Calculated properties

Task: estimate the rev-vdW-DF2 result for SiH<sub>3</sub>Cl on the N(CH<sub>3</sub>)<sub>2</sub>-modified NbSi<sub>2</sub>(10-12) slab (silicon termination, initial N(CH<sub>3</sub>)<sub>2</sub> surface density 3.9 per nm²) (1.53 nm² cell) (remark: this method missed its lab check on clean surfaces; an adsorbed state may be short-lived).
Answer: adsorption energy, with more negative values meaning stronger binding -0.32 eV

Q: What does r²SCAN+rVV10 give for the reaction Sc(OH)2* + F* → Sc vacancy + ScF(OH)2(g) at a top Sc atom (originally bonded to 5 F) on ScF<sub>3</sub>(100) (5-fold-coordinated site) (1.62 nm² cell) (remark: not checked against measurements; includes a rearrangement of the surface; the vacancy's form may be peculiar to r2SCAN+rVV10)?
A: The energy to desorb the etch product is 5.69 eV.